Calculated properties

Task: estimate the DFT (PBE) result for the (010) surface of LiBC<sub>5</sub> in Amm2, No. 38 (11.5 Å thin film).
Answer: calculated band-gap energy 0.3 eV